| crystal | space group | case | theory | remark | result |
|---|---|---|---|---|---|
| second transition state in the aqueous cleavage of the Al-N bond of Al(OH)2(H2O)-NHAl(OH)2(H2O) (a cluster model of AlN) by acetic acid | - | 3 further explicit waters, etchant at 1 mol/L, a path on which the metal first binds the new group; at this point: Al-N breaks and H transfer | ωB97M-V/SMD//B3LYP-D4 | - | Wiberg bond index (WBI) for the Al-N bond to the departing group 0.11; IAO partial charge of the central Al 1.49 e; IAO charge on the leaving N -1.07 e |
| Si (elemental silicon) | - | As in an interstitial position, using elemental reference phases for the atomic chemical potentials | rev-vdW-DF2 with HSE06 band edges | a lower state may be missing; not checked against measurements | formation energy for E_F in the middle of the band gap 3.67 eV; favoured charge state with the Fermi energy at the middle of the band gap 0.00 e |
| aqueous conversion of [Sr(H2O)9]²⁺ (tricapped trigonal prismatic, singlet) to [Sr(H2O)7]²⁺ (capped trigonal prismatic, singlet) | - | equation balanced using liquid H2O | ωB97M-V/SMD//B3LYP-D4 with no outer waters | not checked against measurements | Gibbs energy change under standard-state conditions at 25 °C 0.8 kJ mol⁻¹ |
| free-standing hexagonal BN monolayer with one N atom replaced by Cr | - | - | rev-vdW-DF2 | the conduction band edge is a weakly bound state; such values missed their lab check | (+2/+1) double donor level below the conduction band 6.11 eV; (+1/0) donor level below the conduction band 3.72 eV; (0/-1) acceptor level below the conduction band 0.88 eV |
| Sc (scandium) | P6₃/mmc | glide on (0001) with slip vector 1/3[2-1-10] | RPBE on r2SCAN geometries | not checked against measurements | unstable stacking fault energy γ_usf with in-plane relaxation also allowed 229 mJ/m² |
| reaction 4/3 AlH3(N(CH3)3)(g) + RuCl4(g) → Ru(s) + 4/3 AlCl3(g) + 4/3 N(CH3)3(g) + 2 H2(g) | - | - | ωB97M(2) with measured sublimation enthalpies | the same calculation in ωB97M-V missed its lab check | change in enthalpy on reaction, ΔH, at 298 K -6.55 eV |
| In-Ga-Zn oxide (amorphous, 2:1:1 metal atomic ratio) | - | O atom (bonded to 2 In, 1 Ga and 1 Zn; to 2 In and 1 Ga without the defect; 3.91 Å from the defect) at an O vacancy (charge +2; the missing O was bonded to 3 In and 1 Zn; nearest metals In at 2.2 Å, In at 2.6 Å, Zn at 2.7 Å, In at 2.7 Å and In at 3.3 Å) | r2SCAN | such values missed their lab check; a learned potential made the glass; includes a lasting rearrangement of the glass | oxygen-17 quadrupolar coupling C_Q 4.52 MHz; η_Q 0.63 |
| gas-phase dissociative ionization e⁻ + PMe3 → PMe2 + CH3⁺ + 2 e⁻ | - | - | ωB97M-V//ωB97X-D3(BJ) | not checked against measurements | E_th (thermochemical, 0 K) 12.89 eV |
| unpassivated clean GaAs(110) surface | - | reaction SiH4(g) → SiH3* + H* (dissociative adsorption; SiH3 goes to the As atom and H to the Ga atom) at two top atoms that surface each other across a trough (bare Ga and bare As), A = 1.35 nm² per surface cell | transition-state theory on r2SCAN+rVV10 | this method missed its lab check on barriers | common logarithm of the barrier-crossing frequency per free site, in s⁻¹, from the gas at 1 Torr and 400 °C 0.0; common logarithm of the barrier-crossing frequency per free site, in s⁻¹, from the gas at 1 Torr and 550 °C 0.4; common logarithm of the barrier-crossing frequency per free site, in s⁻¹, from the gas at 1 Torr and 700 °C 0.7; log10 k (s⁻¹) for barrier crossing from the adsorbed state, 400 °C 7.0; log10 k (s⁻¹) for barrier crossing from the adsorbed state, 550 °C 7.7; log10 k (s⁻¹) for barrier crossing from the adsorbed state, 700 °C 8.2 |
| monoclinic gallium sesquioxide | - | F–vacancy complex (F_O–V_Ga), charge +1, spin 3/2, on the Ga site with 4 O at a mean 1.84 Å and the O site with 3 Ga at a mean 1.91 Å, about Cs symmetry, nucleus: Ga with 6 O at 1.91 to 2.06 Å, 3.42 Å from the atom with the most spin, mean of 2 alike | HSE06 | the ground state is unsure; the sign means little, as η is near 1 | C_Q(⁶⁹Ga) 10.8 MHz; quadrupolar asymmetry parameter η_Q 0.94 |
| the gas-phase dissociative ionization e⁻ + Hdmap → (CH3)2NCH2CHCH3⁺ (rearranged) + OH + 2 e⁻ | - | parent molecule: 1-dimethylamino-2-propanol | CCSD(T)//ωB97X-D3(BJ) | - | E_th (thermochemical, 0 K) 8.92 eV |
| diffusion of the Al self-interstitial along the Σ3 (112)[1-10] symmetric tilt grain boundary in CsCl-type NiAl | - | - | RPBE | not checked against measurements; a path might leave an antisite behind; the defect's lowest form includes an antisite, and might come apart | excess migration barrier over bulk for the easiest direction 0.54 eV; migration barrier in the easiest direction minus the bulk's, plus the segregation energy -0.75 eV |
| dissociative ionization of gaseous GeCl₂(OH)₂ by electron impact to give GeCl₂(OH) + OH⁺ + 2 e⁻ | - | - | ωB97M-V//ωB97X-D3(BJ) | not checked against measurements | E_th (thermochemical, 0 K) 17.18 eV |
| the reaction HF* → F* + H* on Mo(110) precovered with 10.7 F per nm² | - | 1.12 nm² cell | harmonic transition-state theory on rev-vdW-DF2 | this method missed its lab check on clean surfaces' barriers; the layer has a lower arrangement that the search missed; the layer rearranges into a higher form than its reference, and a lower one may exist; any barrier to entering the layer is left out | log10 of the unblocked reaction probability per gas-surface encounter at 300 °C (no blocking by the layer) -1.3 |
| borophosphosilicate glass (Si₂₈B₆P₄O₇₅, B:P:Si = 3:2:14) | - | reaction P-O + H2O → P-OH + H-O of one molecule with one P-O bond, for cleavage of one typical 1.56 Å bond between the P under attack (bound to 4 O) and the departing O (bound to 1 P and 1 Si, bond angle 147°) | r2SCAN+rVV10 | this method missed its lab check on reaction energies; the glass is a bond-switching model | product-state energy with the free molecule plus empty glass as the zero of energy (negative = more stable) -0.53 eV |
| α-cristobalite SiO₂(101) with 4.9 Q³ silanols/nm² | - | O atom (bonded to C and Al; accepting an H bond from O; one of 2 alike) of intact adsorbed Al(OMe)3, areal coverage of 0.61 per square nanometer | r2SCAN ΔSCF on r2SCAN+rVV10 geometries | its lab check passed, but had no case like this | O 1s core ionization energy (relative to the vacuum level of the surface with no adsorbate, calibrated using one experimental peak) 537.05 eV; O 1s core-level shift with respect to the substrate line -0.92 eV; O 1s BE shift from the substrate line (initial-state part only) -0.97 eV; relaxation contribution to the O 1s chemical shift with respect to the substrate peak 0.05 eV |
| baddeleyite-type hafnium(IV) oxide | - | Al–N complex (Al_Hf–N_O), charge +1, spin 1/2, on the O site with 3 Hf at a mean 2.08 Å, about C1 symmetry, nucleus: Hf with 7 O at 2.03 to 2.27 Å, 4.38 Å from the atom with the most spin | PBEsol on HSE06 geometries | this charge is never the stable one; the isotropic part lacks core polarization | isotropic component of the ¹⁷⁷Hf hyperfine tensor 5.01 MHz; dipolar ¹⁷⁷Hf hyperfine coupling constant T (A∥ = a_iso + 2T) 0.53 MHz |
| α-trisilicon tetranitride | - | Sb incorporated on the Si sublattice, Wyckoff 6c, CN = 4 (N), d_avg = 1.74 Å | r2SCAN | this charge state isn't settled | Bader charge on Sb for defect charge state q = -5 0.35 e |
| Si dangling bond back-bonded to two Si and one O near the SiO₂/Si(001) interface | - | 1.2 Å into the Si from interface 1, total charge 0, reaction: Si• + H2S → Si-SH + H | HISS + transition-state theory with a kT/h prefactor | one path at one site in one model; the bonds that change differ from those named; the released atom ends up bonded, not free; not checked against measurements | log10(k_rev/s⁻¹) with zero-point energy correction at 125 °C -2.0; log10(k_rev/s⁻¹) with zero-point energy correction at 400 °C 4.3 |
| In(OH)₂(H₂O)–PH₂ + H2O (aqueous In–P cleavage, InP cluster model) | - | pure-water hydrolysis, 3 explicit water molecules added | PBE0-D3(BJ)/SMD//B3LYP-D4 | this method missed its lab check; no saddle was found, so a constrained structure stands in for it; includes the metal's uptake of water; the metal may hold too few waters | ΔG of TS2 vs. separated reactants (In–P cleavage, 25 °C) 100.5 kJ mol⁻¹ |
| reaction Ir(PF₃)₄* → Ir(PF₃)₃* + PF₃* on Si-terminated IrSi(011) (axes b < a < c) | - | - | rev-vdW-DF2 | - | d(Ir–P) at the transition state for the bond being cleaved 3.02 Å; TS imaginary mode frequency with a frozen slab (absolute value) 43 cm-1; q_Bader(ads) at the TS -0.41 e; zero-point energy correction to the forward activation energy 0.00 eV |
| bare (110) face of tungsten | - | reaction MoCl5 → MoCl4* + Cl* at a full inhibitor layer of p-toluidine (bound by toluidine → C7H8N* + ½ H2; 2.0 per nm²), less one molecule per cell,, 1.48 nm² supercell, gas pressure 10 Pa | transition-state theory on optB88-vdW//r2SCAN+rVV10 | not checked against measurements; from a constrained structure, not a true saddle; other bonds change too; with estimated vibrations | lg(k_rev/s⁻¹), T = 400 °C 10.6 |
| (01-12) surface of InF₃ | - | reaction In* + F* + Ga(NMe2)3(g) → In(NMe2)* + GaF(NMe2)2(g) at a top In atom (originally bonded to 6 F), surface area of 1.17 nm² per cell | rev-vdW-DF2//r2SCAN+rVV10 | not checked against measurements | reaction energy of ligand uptake -0.51 eV |
| magnesium-doped HfO₂ in the polar Pca2_1 phase, Mg on 3.12% of cation sites with compensating V_O on 1.56% of O sites | - | (111) growth plane, -1% biaxial strain, disorder represented by a single quasi-random Hf₃₁MgO₆₃ supercell | r2SCAN+rVV10 | - | volume per cation site 32.76 Å3; mean displacement of the anions along the polar axis from the cubic fluorite positions 0.280 Å; (σ_xx + σ_yy)/2 with z along the plane normal, tensile positive -3.7 GPa |